monoclinic HfO2 in P21/c, Nb on Hf's site next to Sc on Hf's site, charge +1, spin 1/2, about C1 symmetry, nucleus: O with 2 Hf at 2.04 Å and 1 Sc at 2.13 Å, 2.71 Å from the atom with the most spin | PBEsol on HSE06 geometries | isotropic ¹⁷O hyperfine coupling a -5.74 MHz | axial ¹⁷O hyperfine coupling b (A∥ = a + 2b) -13.9 MHz | quadrupole coupling eQVzz/h of ¹⁷O 1.26 MHz | net spin on the atom (in its Voronoi cell) 0.090 electrons
monoclinic zirconium(IV) oxide, tantalum–chlorine complex (Ta(Zr)–Cl(O)), charge +1, spin 1/2, on the O site with 3 Zr at a mean 2.09 Å, about C1 symmetry, nucleus: O with 1 Ta at 2.03 Å and 3 Zr at 2.17 to 2.30 Å, 2.03 Å from the atom with the most spin | DD-PBE0 on HSE06 geometries | isotropic ¹⁷O hyperfine coupling a -0.81 MHz | axial ¹⁷O hyperfine coupling b (A∥ = a + 2b) -8.61 MHz | quadrupole coupling eQVzz/h of ¹⁷O -1.00 MHz | net spin on the atom (in its Voronoi cell) 0.068 electrons
HfZrO4 in Pc, Si on Hf's site next to a vacancy of O, polar orthorhombic phase, Hf and Zr in alternate (001) planes, charge -1, spin 1/2, on the O site with 2 Hf and 1 Zr at a mean 2.11 Å, about C1 symmetry, nucleus: O with 1 Si at 1.72 Å and 2 Zr at 2.09 to 2.22 Å, 1.72 Å from the atom with the most spin | r2SCAN on HSE06 geometries (remark: in a test radical the isotropic part was over 25% off the all-electron value) | isotropic ¹⁷O hyperfine coupling a -10.9 MHz | axial ¹⁷O hyperfine coupling b (A∥ = a + 2b) -3.76 MHz
α-Al2O3 in R-3c, C on O's site next to Zn on Al's site, charge -1, spin 1, about C1 symmetry, nucleus: O with 3 Al at 1.81 to 1.97 Å and 1 Zn at 2.16 Å, 2.64 Å from the atom with the most spin | PBEsol on HSE06 geometries | isotropic ¹⁷O hyperfine coupling a -19.0 MHz | axial ¹⁷O hyperfine coupling b (A∥ = a + 2b) -6.54 MHz | quadrupole coupling eQVzz/h of ¹⁷O 1.95 MHz | net spin on the atom (in its Voronoi cell) 0.086 electrons